Calculated properties

pristine (100) surface of TiN, reaction [C7H6O]* + Mo(CO)6 → [C7H6O]Mo(CO)5* + CO at a full inhibitor layer of benzaldehyde (bound by benzaldehyde → benzaldehyde*; 2.2 per nm²), less one molecule per cell,, simulation cell cross-section 1.78 nm² by optB88-vdW//r2SCAN+rVV10 (remark: not checked against measurements; its electronic state is in doubt) -> reaction energy to the adsorbed products, relative to the separated reactants -0.55 eV, overall reaction energy, separated reactants to separated products -0.21 eV
α-cristobalite SiO2(101) with 4.9 Si-H per nm², reaction Si-H* + Hf(NEtMe)4 → Si-Hf(NEtMe)3* + HNEtMe (Hf(NEtMe)4 = tetrakis(ethylmethylamido)hafnium), 1.63 nm² cell, gas at 10 Pa by transition-state theory on optB88-vdW//r2SCAN+rVV10 (remark: r2SCAN+rVV10 missed its lab check on sticking probabilities; with estimated vibrations) -> log10(r_net / s⁻¹) per site at 150 °C, competing reactions neglected -10.8, log10(r_net / s⁻¹) per site at 250 °C, competing reactions neglected -9.9, log10(r_net / s⁻¹) per site at 350 °C, competing reactions neglected -9.3, log10(r_net / s⁻¹) per site at 450 °C, competing reactions neglected -8.8
amorphous HfO2 with 6.7 OH per nm², reaction HfCl4 → HfCl3* + Cl* at a full inhibitor layer of butyltrihydroxysilane (bound by Si(nBu)(OH)3 + OH* → SiC4H11O3* + H2O; 4.2 per nm²), less one molecule per cell,, 1.19 nm² cell by rev-vdW-DF2//r2SCAN+rVV10 (remark: not checked against measurements; one patch of a glass that a learned potential made; the inhibitors move aside, over an unknown barrier; the reference layer relaxed to a lower form; the top may be a constrained point on the way into the layer) -> transition-state energy referenced to the reactants at infinite separation -0.51 eV, transition-state destabilization by the inhibitor (positive if raised), inhibited minus uninhibited surface at their respective best sites 1.26 eV
bare (110) face of tungsten, reaction [C4H9S]* + LaCp3 → C5H5* + [C4H9S]La(C5H5)2 (LaCp3 = tris(cyclopentadienyl)lanthanum) at a full inhibitor layer of butanethiol (bound by BuSH → C4H9S* + ½ H2; 6.1 per nm²), less one molecule per cell,, 1.48 nm² supercell, gas pressure 10 Pa by transition-state theory on optB88-vdW//r2SCAN+rVV10 (remark: not checked against measurements; from a constrained structure, not a true saddle; the final products' energy is unknown; the reference layer relaxed to a lower form; with estimated vibrations) -> log10(r_net / s⁻¹) per site at 150 °C, competing reactions neglected -48.7, log10(r_net / s⁻¹) per site at 250 °C, competing reactions neglected -39.9, log10(r_net / s⁻¹) per site at 350 °C, competing reactions neglected -33.9
bare (111) face of copper, reaction [C2H2N3]* + Ru(tmm)(CO)3 → [C2H2N3]Ru(tmm)(CO)2* + CO (Ru(tmm)(CO)3 = tricarbonyl(trimethylenemethane)ruthenium) at a full inhibitor layer of 1,2,4-triazole (bound by triazole → C2H2N3* + ½ H2; 5.4 per nm²), less one molecule per cell,, 1.48 nm² supercell, gas pressure 10 Pa by transition-state theory on rev-vdW-DF2//r2SCAN+rVV10 (remark: not checked against measurements; a spectator ligand has slipped on or left its metal; an unconfirmed saddle; its electronic state is in doubt; the top may be a constrained point on the way into the layer; with estimated vibrations) -> activation energy for reaction out of the adsorbed state from the Arrhenius equation at 250 °C 1.36 eV, log10 of the rate constant from the adsorbed state in s⁻¹ at 250 °C -0.5, decadic logarithm of the reverse reaction rate constant, k in s⁻¹, at 250 °C 6.2, decadic logarithm of the reaction probability per incident molecule at 250 °C -15.0
bare (0001) face of ruthenium, reaction [C6H17N2Si]* + Ru(acac)2(CO)2 → [C6H17N2Si]Ru(acac)2(CO)* + CO (Ru(acac)2(CO)2 = bis(acetylacetonato)dicarbonylruthenium) at a full inhibitor layer of bis(dimethylamino)dimethylsilane (bound by SiMe2(NMe2)2 → SiC6H17N2* + ½ H2; 1.9 per nm²), 1.57 nm² supercell, gas pressure 10 Pa by transition-state theory on rev-vdW-DF2//r2SCAN+rVV10 (remark: not checked against measurements; from a constrained structure, not a true saddle; with estimated vibrations) -> log10(r_net / s⁻¹) per site at 150 °C, competing reactions neglected -20.3, log10(r_net / s⁻¹) per site at 250 °C, competing reactions neglected -17.1, log10(r_net / s⁻¹) per site at 350 °C, competing reactions neglected -14.9
O-Ru(C5H5)*-bearing amorphous Al2O3 (7.2 OH per nm²) from O-H* + Ru(C5H5)2 → O-Ru(C5H5)* + C5H6, reaction Ru(C5H5)* + H2 → RuH(C5H5)* + H* (with that H on an atom that held the fragment), simulation cell cross-section 1.11 nm² by HSE06-D3(BJ)//r2SCAN+rVV10 (remark: not checked against measurements; one patch of a glass that a learned potential made; the slab has a lower form) -> transition-state energy referenced to the reactants at infinite separation 0.82 eV, reaction energy to the adsorbed products, relative to the separated reactants 0.03 eV
Cu2O(100) with 5.6 bridging OH per nm² (a model of copper's native oxide), carrying the product of O-H* + MoO2Br2 → O-MoO2Br* + HBr, reaction MoO2Br* + H2 → MoHOBr(OH)*, 1.43 nm² cell by r2SCAN+rVV10 (remark: the path was followed in a higher electronic state) -> length of the H-O bond created by the reaction, measured in the product 0.96 Å, length of the Mo-H bond created by the reaction, measured in the product 1.71 Å